Calculated properties

compound  system  method  remark  result
the reaction SiH4* → SiH3* + H* on Mo(110) precovered with 6.2 Br per nm²  1.12 nm² cell  harmonic transition-state theory on r2SCAN+rVV10//rev-vdW-DF2  the same calculation in rev-vdW-DF2 missed its lab check on clean surfaces' barriers; an adsorbed state may be short-lived; it may split as it lands  log10(k_f/s⁻¹) at 200 °C 12.5; log10(k_f/s⁻¹) at 300 °C 12.6; log10(k_f/s⁻¹) at 400 °C 12.7
the reaction RhCp(CO)* → Rh(Cp)* + CO* on Rh(111)  -  harmonic transition-state theory on rev-vdW-DF2  this method missed its lab check on barriers  log10(k_f/s⁻¹) at 200 °C 10.4; log10(k_f/s⁻¹) at 300 °C 11.0; log10(k_f/s⁻¹) at 400 °C 11.4; lg(k_rev/s⁻¹) at 300 °C, site-normalised, unit coverages 10.3